Y4Ga2O [Cmce], (001) surface
functional: DFT-r2SCAN
surface energy γ: 1.10 J/m2

lithium copper indium selenide (LiCuIn₂Se₄) [I4̄]
functional: r²SCAN's bands fitted to HSE06's (with spin-orbit coupling)
E_g used (HSE06+SOC): 1.46 eV

ScInF6 [R-3]
functional: r²SCAN+rVV10
V/N: 14.0 Å^3/atom

intermetallic DyCu₄In [F4̄3m]
functional: DFT-r2SCAN
remark: 4f levels left out
computed energy gap: 0.00 eV